* rubidium lithium chloride (RbLiCl2) in P4/nmm, #129, point defect Br_Cl (4-fold site), dopant: Br, 6.25%: HISS calculated widest gap near the Fermi level 6.516 eV, calculated gap between filled and empty levels 6.516 eV
* ZnAl2O4 spinel, point defect Rh_Al, site fraction 1/8: HSE06 calculated widest gap near the Fermi level 4.385 eV, calculated gap between filled and empty levels 4.385 eV
* CdZn3Se2Te2 in Amm2, #38: r²SCAN0 calculated widest gap near the Fermi level 2.470 eV, calculated gap between filled and empty levels 2.470 eV
* chalcopyrite-type ZnSiP2: DD-RSH-CAM calculated widest gap near the Fermi level 1.961 eV, calculated gap between filled and empty levels 1.961 eV [measured: band gap 2.13 eV (chalcopyrite, 300 K, pseudodirect, undoped)]
* CuAl3P2Se2 in P-4m2, #115: RS-DDH calculated widest gap near the Fermi level 2.011 eV, calculated gap between filled and empty levels 2.011 eV
* CsAuSe2S in C2/c, #15: LDA calculated widest gap near the Fermi level 1.556 eV, calculated gap between filled and empty levels 1.556 eV
* Cs3KCl4 in Cmmm: DSH calculated widest gap near the Fermi level 8.548 eV, calculated gap between filled and empty levels 8.548 eV
* LaRhC2 in P41: HSE06 calculated widest gap near the Fermi level 0.224 eV, calculated gap between filled and empty levels 0.224 eV
* MgCdZn2O4 in P2/m, neutral O vacancy (next to 1 Cd, 2 Mg and 3 Zn), 32-atom cell: HSE06 calculated widest gap near the Fermi level 2.062 eV, calculated gap between filled and empty levels 2.062 eV
* GaAl3P2As2 in Cmm2, #35, point defect Sn_Ga, site fraction 1/4: HSE06 calculated widest gap near the Fermi level 1.796 eV, calculated gap between filled and empty levels 0.000 eV
* copper cadmium gallium sulfide (CuCd2GaS4) in Cm, #8: HISS calculated widest gap near the Fermi level 1.622 eV, calculated gap between filled and empty levels 1.622 eV
* Zr3S5Te, point defect P_S (site 1 of 2) in a sheet, site fraction 1/20: HSE06 calculated widest gap near the Fermi level 1.304 eV, calculated gap between filled and empty levels 0.000 eV